Simulation summary

| Formula | Symmetry | Theory | Result |
|---|---|---|---|
| ScNi6As4 | P-6m2, hexagonal | DFT-r2SCAN | unscreened Drude plasma energy 3.27 eV; lowest principal unscreened plasma frequency 2.93 eV; lowest bulk plasmon energy 19.36 eV; solar absorptance αs (opaque) 46 %; luminous transmittance T_lum for a 10 nm thin film 29 %; hyperbolic window width 0.00 eV |
| Ca2Rh3Sb | R-3m, rhombohedral | DFT-r2SCAN | unscreened Drude plasma energy 3.63 eV; lowest principal unscreened plasma frequency 3.24 eV; lowest bulk plasmon energy 9.67 eV; negative of the ratio of the real to the imaginary part of the permittivity at 633 nm 0.57; solar absorptance αs (opaque) 38 %; luminous transmittance T_lum for a 10 nm thin film 31 % |
| Ca2AlSi | Amm2 | DFT-r2SCAN | unscreened Drude plasma energy 2.58 eV; lowest principal unscreened plasma frequency 1.42 eV; lowest bulk plasmon energy 12.64 eV; onset of interband transitions 0.38 eV; solar absorptance αs (opaque) 55 %; luminous transmittance T_lum for a 10 nm thin film 33 % |
| La11Ni4Ge6 | C2/m, monoclinic | DFT-r2SCAN | unscreened Drude plasma energy 1.27 eV; lowest principal unscreened plasma frequency 0.84 eV; lowest bulk plasmon energy 13.08 eV; solar absorptance αs (opaque) 48 %; luminous transmittance T_lum for a 10 nm thin film 26 %; hyperbolic window width 0.00 eV |
| Tm4Ni2InGe4 | C2/m | DFT-r2SCAN | unscreened Drude plasma energy 2.55 eV; lowest principal unscreened plasma frequency 2.11 eV; lowest bulk plasmon energy 15.54 eV; solar absorptance αs (opaque) 49 %; luminous transmittance T_lum for a 10 nm thin film 23 %; hyperbolic window width 0.00 eV |
| Ba2Rh5Ge4 | Fmmm, orthorhombic | DFT-r2SCAN | unscreened Drude plasma energy 3.09 eV; lowest principal unscreened plasma frequency 1.92 eV; lowest bulk plasmon energy 12.01 eV; solar absorptance αs (opaque) 47 %; luminous transmittance T_lum for a 10 nm thin film 36 %; hyperbolic window width 0.00 eV |
| LaHfCu | P4/nmm, tetragonal | DFT-r2SCAN | unscreened Drude plasma energy 4.63 eV; lowest principal unscreened plasma frequency 2.39 eV; lowest bulk plasmon energy 12.32 eV; negative of the ratio of the real to the imaginary part of the permittivity at 633 nm 0.37; solar absorptance αs (opaque) 37 %; luminous transmittance T_lum for a 10 nm thin film 26 % |
| IrPt2Al3 | P4/mmm, tetragonal | DFT-r2SCAN | unscreened Drude plasma energy 6.07 eV; lowest principal unscreened plasma frequency 5.07 eV; lowest bulk plasmon energy 20.57 eV; negative of the ratio of the real to the imaginary part of the permittivity at 633 nm 0.42; solar absorptance αs (opaque) 38 %; luminous transmittance T_lum for a 10 nm thin film 40 % |